gaseous NEtMe2⁺, doublet, cation of: ethyldimethylamine by ωB97X-D3(BJ) → minimum bond length d_min(C–H) 1.096 angstrom, greatest internuclear distance among the carbon–hydrogen bonds 1.106 angstrom, carbon-carbon bond distance 1.537 angstrom, minimum bond length d_min(C–N) 1.444 angstrom, greatest internuclear distance among the carbon–nitrogen bonds 1.454 angstrom
gaseous tBu, name: tert-butyl radical by ωB97X-D3(BJ) → minimum bond length d_min(C–H) 1.103 angstrom, greatest internuclear distance among the carbon–hydrogen bonds 1.111 angstrom, carbon-carbon bond distance 1.497 angstrom
gaseous iPrCpH, name: 1-isopropylcyclopentadiene by ωB97X-D3(BJ) → minimum bond length d_min(C–H) 1.092 angstrom, greatest internuclear distance among the carbon–hydrogen bonds 1.107 angstrom, minimum bond length d_min(C–C) 1.348 angstrom, C-C bond length (max.) 1.537 angstrom
gaseous OMCTS⁺, doublet, cation of: octamethylcyclotetrasiloxane by ωB97X-D3(BJ) → minimum bond length d_min(C–H) 1.096 angstrom, greatest internuclear distance among the carbon–hydrogen bonds 1.104 angstrom, minimum bond length d_min(Si–C) 1.840 angstrom, greatest internuclear distance among the silicon–carbon bonds 2.179 angstrom, minimum bond length d_min(Si–O) 1.583 angstrom, greatest internuclear distance among the silicon–oxygen bonds 1.700 angstrom
gaseous chd, name: 1,3-cyclohexadiene by ωB97X-D3(BJ) → minimum bond length d_min(C–H) 1.094 angstrom, greatest internuclear distance among the carbon–hydrogen bonds 1.108 angstrom, minimum bond length d_min(C–C) 1.342 angstrom, C-C bond length (max.) 1.532 angstrom
gaseous nPrCHO⁺, doublet, cation of: butanal by ωB97X-D3(BJ) → minimum bond length d_min(C–H) 1.099 angstrom, greatest internuclear distance among the carbon–hydrogen bonds 1.124 angstrom, minimum bond length d_min(C–C) 1.522 angstrom, C-C bond length (max.) 1.546 angstrom, r(C–O) 1.188 angstrom
gaseous CH3C≡CH⁺, doublet, cation of: propyne by ωB97X-D3(BJ) → minimum bond length d_min(C–H) 1.077 angstrom, greatest internuclear distance among the carbon–hydrogen bonds 1.111 angstrom, minimum bond length d_min(C–C) 1.243 angstrom, C-C bond length (max.) 1.418 angstrom
gaseous OiPr⁻, singlet, anion of: isopropoxyl radical by ωB97X-D3(BJ) → minimum bond length d_min(C–H) 1.095 angstrom, greatest internuclear distance among the carbon–hydrogen bonds 1.135 angstrom, carbon-carbon bond distance 1.555 angstrom, r(C–O) 1.339 angstrom
gaseous c-C5H10⁺, doublet, cation of: cyclopentane by ωB97X-D3(BJ) → minimum bond length d_min(C–H) 1.098 angstrom, greatest internuclear distance among the carbon–hydrogen bonds 1.107 angstrom, minimum bond length d_min(C–C) 1.484 angstrom, C-C bond length (max.) 2.075 angstrom
gaseous dmbd, name: 2,3-dimethyl-1,3-butadiene by ωB97X-D3(BJ) → minimum bond length d_min(C–H) 1.092 angstrom, greatest internuclear distance among the carbon–hydrogen bonds 1.102 angstrom, minimum bond length d_min(C–C) 1.342 angstrom, C-C bond length (max.) 1.510 angstrom
gaseous iPrCp, name: isopropylcyclopentadienyl radical by ωB97X-D3(BJ) → minimum bond length d_min(C–H) 1.089 angstrom, greatest internuclear distance among the carbon–hydrogen bonds 1.107 angstrom, minimum bond length d_min(C–C) 1.361 angstrom, C-C bond length (max.) 1.540 angstrom
gaseous IMe⁺, doublet, cation of: 1,3-dimethylimidazol-2-ylidene by ωB97X-D3(BJ) → minimum bond length d_min(C–H) 1.088 angstrom, greatest internuclear distance among the carbon–hydrogen bonds 1.098 angstrom, minimum bond length d_min(N–C) 1.319 angstrom, greatest internuclear distance among the nitrogen–carbon bonds 1.469 angstrom, carbon-carbon bond distance 1.362 angstrom
gaseous tBuCl⁺, doublet, cation of: tert-butyl chloride by ωB97X-D3(BJ) (remark: the ion is at best metastable) → minimum bond length d_min(C–H) 1.096 angstrom, greatest internuclear distance among the carbon–hydrogen bonds 1.104 angstrom, minimum bond length d_min(C–C) 1.515 angstrom, C-C bond length (max.) 1.675 angstrom, r(C–Cl) 1.736 angstrom
gaseous CF3COMe, name: 1,1,1-trifluoroacetone by ωB97X-D3(BJ) → minimum bond length d_min(C–H) 1.088 angstrom, greatest internuclear distance among the carbon–hydrogen bonds 1.093 angstrom, minimum bond length d_min(C–C) 1.502 angstrom, C-C bond length (max.) 1.555 angstrom, r(C–O) 1.197 angstrom, minimum bond length d_min(C–F) 1.325 angstrom
gaseous C3H6⁺, doublet, cation of: propene by ωB97X-D3(BJ) → minimum bond length d_min(C–H) 1.086 angstrom, greatest internuclear distance among the carbon–hydrogen bonds 1.105 angstrom, minimum bond length d_min(C–C) 1.413 angstrom, C-C bond length (max.) 1.448 angstrom
gaseous C2H3F⁺, doublet, cation of: fluoroethylene by ωB97X-D3(BJ) → minimum bond length d_min(C–H) 1.086 angstrom, greatest internuclear distance among the carbon–hydrogen bonds 1.091 angstrom, d(C–C) 1.407 angstrom, r(C–F) 1.269 angstrom